Calculations on Sn2ZnLu(100) surface in P4/nmm (8.5 Å film) with r2SCAN+SOC yield a theoretical band gap of 0.00 eV. Calculations on Ge2TeSe6 in C2/m with HSE06 yield a theoretical band gap of 0.00 eV. With r2SCAN+rVV10, we obtain for CoMgGe(100) surface in P4/nmm (5.8 Å film) a density of states within about 0.2 eV of the Fermi level of 0.815 states/eV per atom. With r2SCAN+rVV10, we obtain for AlSc2Ag3O6 in C2/m an onset of strong absorption (10 per μm) of 3.195 eV, a reflectance at 589 nm of 18.48 %, a refractive index at 589 nm of 2.508, an extinction coefficient at 589 nm of 0.000, a refractive index at 193 nm of 1.402 and an extinction coefficient at 193 nm of 0.982. Calculations on HfV2Ag2 in Cmcm with MACE-MPA-0 (machine-learned potential) yield a volume of 16.9 Å³/atom. Calculations on ZnCu2Au(110) surface in Pmmm (8.7 Å film) with r²SCAN yield a work function of 4.88 eV. Calculations on the (110) surface of SrGaP in Pnma (7.7 Å film) with rMS-RPBEl yield a theoretical band gap of 0.00 eV. With r²SCAN, we obtain for the Ga_{Au} defect (site 1 of 4) in ZnAu9Mg2 in P4/mmm (1 in 18) (remark: doubtful) a density of states within about 0.4 eV of the Fermi level of 0.289 states/eV per atom. Calculations on the Co_{Ga} defect in MAX-phase GaMo2C (1 in 8) with HSE06 yield a density of states within about 0.4 eV of the Fermi level of 0.435 states/eV per atom, a spin polarisation near the Fermi level of -6.44 %, a net spin moment of the cell of 3.168 μB and a largest spin moment on one atom of 2.469 μB. Calculations on the (010) surface of imiterite (HgAg2S2) (11.8 Å film) with HSE06 yield an electron affinity of 4.33 eV. Calculations on the Zr_{Hf} defect in HfV2MgO6 in R3 (1 in 4) with HSE06 (remark: doubtful) yield a theoretical widest gap near the Fermi level of 2.298 eV. With GGA-PBEsol, we obtain for Cd4MgO5 in I-4 a theoretical band gap of 0.22 eV.